First-principles data

Crystal; Symmetry; Method; Remark; Result
tetragonal Fe₂HfF₈; I4̄2m; HSE06; -; "electronic dielectric constant 2.48; optical refractive index 1.57; refractive index anisotropy (Δn) 0.008; below-bandgap Fresnel reflectance 0.050; electronic polarizability 10.2 Å³ per formula unit"
tetragonal Na₄IrO₄; I4/m; r2SCAN and HSE06; -; "electronic dielectric constant 3.52; lattice contribution to the static dielectric constant 4.36; optical refractive index 1.87; refractive index anisotropy (Δn) 0.328; below-bandgap Fresnel reflectance 0.093; electronic polarizability 12.9 Å³ per formula unit"
K2FeF5·H2O; C2/c; r2SCAN+U and HSE06; has imaginary modes; "electronic dielectric constant 2.05; optical refractive index 1.43; refractive index anisotropy (Δn) 0.030; below-bandgap Fresnel reflectance 0.032; electronic polarizability 9.25 Å³ per formula unit; largest ωLO among the polar modes 3338 1/cm"
monoclinic MgV₂O₄; C2/c; r2SCAN+U and HSE06; -; "electronic dielectric constant 4.50; lattice contribution to the static dielectric constant 8.68; optical refractive index 2.12; refractive index anisotropy (Δn) 0.106; below-bandgap Fresnel reflectance 0.129; electronic polarizability 9.56 Å³ per formula unit"